Simulation summary

Q: What does r²SCAN give for ZnNi2Co3Si9 (No. 12) (close dopant pair)?
A: The N(E) within ~0.4 eV of EF is 0.308 states/eV per atom.

Task: estimate the HSE06 result for the (11-20) surface of YSc2S3 (P-3m1) (5.6 Å film).
Answer: calculated bandgap 0.00 eV

Task: estimate the SevenNet-l3i5 (machine-learned potential) result for Sn on the Bi site (SnBi) (8-fold site) in Bi2ZnCaBa (No. 36) (sublattice concentration 1/12).
Answer: energy of substitution 0.42 eV

Task: estimate the r2SCAN+D3(BJ) result for Sc3ZnN (Imma).
Answer: calculated electronic gap between occupied and empty levels 0.000 eV